[MACE-MPA-0 (machine-learned potential)] AgCdPO4 (Cmcm, No. 63): V/N = 13 Å3/atom